Calculated properties

## V_O–H complex near the a-HfO₂/a-InGa₃Zn₂O₈ interface, 1.0 Å from interface 1 on the amorphous HfO₂ side
HSE results
remark: one site in one model; one charge is only metastable; the passivant doesn't stay bonded at the defect; includes a wider rearrangement of the stack; this method missed its lab check
transition level above valence band of amorphous InGa3Zn2O8 (+3/+1): 3.48 eV

## an adlayer of atomic I on Si-terminated Mo3Si(110), 1.35 nm² cell
RPBE//rev-vdW-DF2 results
remark: not checked against measurements
mean formation energy per adsorbate (0.7 per nm², against I2(g)): -1.02 eV
mean formation energy per adsorbate (1.5 per nm², against I2(g)): -1.03 eV
mean formation energy per adsorbate (4.4 per nm², against I2(g)): -0.99 eV
mean formation energy per adsorbate (5.2 per nm², against I2(g)): -0.98 eV
mean formation energy per adsorbate (5.9 per nm², against I2(g)): -0.98 eV
mean formation energy per adsorbate (6.7 per nm², against I2(g)): -0.81 eV

## amorphous multicomponent oxide with In, Ga and Zn cations in a mole ratio of 10:1:1, Ga atom (with a share of the trapped electrons; neighbours O at 1.84, 1.89 and 1.92 Å; nearest metal In at 2.57 Å; 2.71 Å from the defect) at interstitial H (charge -1; as a hydroxyl; nearest metals In at 2.6 Å, Ga at 2.7 Å, In at 2.7 Å, In at 3.1 Å and Zn at 3.2 Å)
HSE06 ΔSCF on r2SCAN geometries results
remark: not checked against measurements; a learned potential made the glass; metals trap two of the electrons, and in HSE06 such forms are almost never as stable as charge +1; includes a lasting rearrangement of the glass; without the cell's charged background, about 0.2 eV higher per unit of positive charge
core-level Ga 2p binding-energy shift (relative to its element's mean in the defect-free film): -0.29 eV

## freestanding (-111)-oriented monoclinic Hf₀.₅Zr₀.₅O₂ (P21/c) thin film with a thickness of 5 cation layers, cations ordered in alternating Hf and Zr planes, 2 H₂O per surface, in-plane cell area 44 Å²
r2SCAN+rVV10 results
remark: not checked against measurements; sensitive to the arrangement of H
mean bond length in cation layer 1 (counted from the face with the higher vacuum level): 2.138 Å
mean bond length in cation layer 2 (counted from the face with the higher vacuum level): 2.133 Å
mean bond length in cation layer 3 (counted from the face with the higher vacuum level): 2.132 Å
mean bond length in cation layer 4 (counted from the face with the higher vacuum level): 2.133 Å
mean bond length in cation layer 5 (counted from the face with the higher vacuum level): 2.136 Å

## EtSH adsorbed on Ge(100)-(2×1), with one Cl on each dimer atom, undissociated, 0.78 molecules/nm²
HSE06-D3//r2SCAN+rVV10 results
remark: not checked against measurements
adsorption energy (negative if bound): -0.29 eV

## elementary step SiI* + H* → HI* + Si* on TaSi₂(10-12) with Si termination
harmonic transition-state theory on rev-vdW-DF2 results
remark: this method missed its lab check on barriers; the saddle is mainly another motion than the bond's breaking
log10 of the forward rate constant in s⁻¹ (200 °C, per site at unit coverages): -4.8
log10 of the forward rate constant in s⁻¹ (300 °C, per site at unit coverages): -1.4
log10 of the forward rate constant in s⁻¹ (400 °C, per site at unit coverages): 0.9
log10 of the backward rate constant in s⁻¹ (300 °C, per site at unit coverages): 9.5

## Al-doped (11-22)[1-100] symmetric tilt GB in hcp Ru, one segregated atom for every 0.95 nm² of boundary
r²SCAN results
remark: this method missed its lab check
segregation energy from a substitutional site in bulk Ru (negative if bound) (most stable site): -0.31 eV

## TiNI₂ adsorbed on the N/Ti-terminated TiN(100) surface
rev-vdW-DF2 results
net Bader charge on the adsorbate: -0.70 e
work function change on adsorption (one adsorbate per 1.07 nm²): 1.15 eV
highest harmonic wavenumber of the adsorbate: 841 cm-1

## amorphous gallium zinc oxide with an atomic Ga:Zn ratio of 5:1, O atom (neighbours Ga at 1.82 Å (which has 4 O), Ga at 1.97 Å (6 O), Ga at 2.01 Å (4 O); 2.64 Å from the defect) at an O vacancy (charge +1; the missing O was bonded to 3 Ga; nearest metals Ga at 1.9 Å, Ga at 2.1 Å, Ga at 2.2 Å, Zn at 2.9 Å and Ga at 3.0 Å)
r²SCAN results
remark: a learned potential made the glass; it may ionize in a larger cell; this form is never the stable one in HSE06
net s spin on the atom (in its PAW sphere): 0.010 electrons
net p spin on the atom (in its PAW sphere): 0.043 electrons

## amorphous Si₃N₄ with 4.3×10¹⁴ cm⁻² NH₂ and 4.3×10¹⁴ cm⁻² NH, reaction N-H* + Si(nPr)Cl3 → N-Si(nPr)Cl2* + HCl (Si(nPr)Cl3 = trichloro(propyl)silane), at a gas pressure of 10 Pa, in a 1.16 nm² simulation cell
transition-state theory on rev-vdW-DF2//r2SCAN+rVV10 results
remark: this method missed its lab check on sticking probabilities; its edge-sharing tetrahedra may be unusually reactive; one patch of a glass that a learned potential made; the slab has a lower form
Arrhenius activation energy of the reaction from the adsorbed state (250 °C): 0.52 eV
log10 of the rate constant of the reaction from the adsorbed state in s⁻¹ (250 °C): 5.5
log10 of the reverse rate constant in s⁻¹ (250 °C): 8.9
log10 of the reaction probability per collision (250 °C): -7.2

## isolated neutral Pt–Pb atom pair, lowest potential curve found, separated-atom asymptote set to zero
scalar-relativistic Hartree-Fock results
remark: not checked against measurements; lacks spin-orbit coupling, which matters here
interaction energy (1.2 Å apart): 165.3 eV
interaction energy (1.3 Å apart): 108.5 eV
interaction energy (1.4 Å apart): 71.40 eV
interaction energy (1.5 Å apart): 46.43 eV
interaction energy (1.6 Å apart): 29.84 eV
interaction energy (1.8 Å apart): 11.24 eV

## 4H-silicon carbide [P6₃mc, hexagonal], substitutional H impurity at the C site, 4H, [H_C(k)] = 1×10²⁰ cm⁻³, q = +1, H relaxed off-site, electron–phonon scattering not included
PBEsol (partly with r2SCAN force constants) + T-matrix and Boltzmann transport results
remark: the same calculation in r2SCAN missed its lab check on dopants that give free carriers; the defect's scattering is probably a little low; from a small supercell, whose images affect the defect strongly; rough, as an atom is too loosely held to be harmonic
lattice thermal conductivity at 300 K (perpendicular to c): 124 W/(m K)
lattice thermal conductivity at 300 K (along c): 108 W/(m K)

## a-HfO₂ functionalized with OH at 6.7 groups/nm², surface Hf atom (bonded to 6 O, and to C of the adsorbate; 1.4 Å below the adsorbate-free surface's top heavy atom) beside intact adsorbed AlMe3, at a coverage of 0.84/nm²
PBEsol ΔSCF on r2SCAN+rVV10 geometries results
remark: its lab check passed, but had no case like this; one small patch, and a learned potential made the glass; a bond of the surface opens; less sure for a transition metal in a compound
core-level Hf 4f7/2 binding-energy shift (relative to the substrate's own line): 0.76 eV

## clean C54-TiSi₂(001) slab, F atom (bonded to Ti of the surface; one of 2 alike) of reacted NF3 (split into N (on Si and Ti), F (on Si) and 2 × F (on Ti)), at a coverage of 0.64/nm²
RPBE ΔSCF on r2SCAN+rVV10 geometries results
remark: its lab check passed, but had no case like this; the thin slab distorts; the surface is metastable, as it has a lower form; other products may be lower
core-level F 1s binding energy (from the Fermi level, calibrated to one measured line): 683.65 eV

## fcc iridium [Fm-3m, cubic], Ge on a lattice site
r²SCAN results
remark: the same calculation in PBEsol missed its lab check
isotropic principal value of the elastic dipole (positive if it expands the crystal): 0.6 eV

## La₅Ni₂Al₃ [Cmcm, orthorhombic], r2SCAN-relaxed structure, b < c < a
GGA-PBEsol results
product ρλ of resistivity and mean free path (constant mean free path, along a): 28.9 ×10⁻¹⁶ Ω m²
product ρλ of resistivity and mean free path (constant mean free path, along b): 32.6 ×10⁻¹⁶ Ω m²
product ρλ of resistivity and mean free path (constant mean free path, along c): 24.1 ×10⁻¹⁶ Ω m²
product ρλ of resistivity and mean free path (constant mean free path, from the conductivity's mean over directions): 28.1 ×10⁻¹⁶ Ω m²

## formation of SiF₄ and B(OH)₃ from HF and SiF₃(OB(OH)₂) in an aqueous medium, 1 M undissociated species in pure water, implicit solvent only
ωB97M-V/SMD//B3LYP-D4 results
remark: ωB97M-V favors borates' fluorination far too much, to judge by measurements; the continuum hydrates HF too weakly
Gibbs energy of reaction at 25 °C: -26.4 kJ/mol
electronic energy of reaction: -20.3 kJ/mol

## MnP-type molybdenum monoarsenide, r2SCAN-optimized geometry with lattice parameters b < a < c
LAK + Boltzmann transport with a constant mean free path results
remark: the same calculation in r2SCAN missed its lab check
ordinary weak-field Hall coefficient at 295 K (negative if electron-like) (field along a): -5.55 ×10⁻¹⁰ m³/C
ordinary weak-field Hall coefficient at 295 K (negative if electron-like) (field along b): -7.70 ×10⁻¹⁰ m³/C
ordinary weak-field Hall coefficient at 295 K (negative if electron-like) (field along c): 1.91 ×10⁻¹⁰ m³/C
ordinary weak-field Hall coefficient at 295 K (negative if electron-like) (averaged over directions): -3.78 ×10⁻¹⁰ m³/C

## bare Mo(110) surface, full inhibitor layer of phenol (bound by phenol → C6H5O* + ½ H2), A = 1.54 nm², θ = 2.6 molecules nm⁻²
r2SCAN+rVV10 results
work function: 3.68 eV

## the gas-phase ion-pair formation e⁻ + LaOF → LaO⁺ + F⁻ + e⁻
ωB97M-V//ωB97X-D3(BJ) results
remark: not checked against measurements
thermochemical threshold energy at 0 K: 7.98 eV

## fluorite-type cobalt disilicide
r²SCAN results
remark: not checked against measurements
share of the projected density of states at the Fermi level (Co s orbitals): 1 %
share of the projected density of states at the Fermi level (Co p orbitals): 7 %
share of the projected density of states at the Fermi level (Co d orbitals): 44 %
share of the projected density of states at the Fermi level (Si s orbitals): 4 %
share of the projected density of states at the Fermi level (Si p orbitals): 43 %
share of the projected density of states at the Fermi level (Si d orbitals): 2 %

## Cl-doped amorphous In-Zn-O (one Cl_O, In:Zn = 2:1), site-averaged value
HSE06 (relaxed in HSE06) results
remark: a learned potential made the glass; not checked against measurements; some sites trap no further electrons; some of its traps are shallow in r2SCAN, and may ionise in a larger cell
transition level below conduction band (+1/-1): -1.05 eV

## the reaction Ni(dmap)2* → Ni(dmap)* + dmap* on Ni-terminated δ-Ni2Si(100) (axes b < a < c), dmap: 1-dimethylamino-2-propoxide
RPBE//rev-vdW-DF2 results
remark: DFT didn't follow the whole path
activation barrier from the adsorbed reactant: 0.52 eV
energy of the transition state relative to the gas-phase reactant: 0.14 eV

## SiO₂ (silica), recoil event initiated on the oxygen sublattice, low-quartz structure, struck atom bound to 2 Si, 0 K box of 180 atoms, launched ca. 3° off the [11-20] direction and 22° off a direct hit on a bonded atom, O lying 4.9 Å ahead at a lateral offset of 0.3 Å
r2SCAN molecular dynamics results
remark: this method missed its lab check in oxides; from the kinematics of one head-on collision with a free atom
minimum H ion energy to give the threshold recoil (for any lasting damage): 168 eV
minimum He ion energy to give the threshold recoil (for any lasting damage): 58.4 eV
minimum B ion energy to give the threshold recoil (for any lasting damage): 38.9 eV
minimum F ion energy to give the threshold recoil (for any lasting damage): 37.7 eV
minimum Ar ion energy to give the threshold recoil (for any lasting damage): 45.8 eV
minimum As ion energy to give the threshold recoil (for any lasting damage): 64.5 eV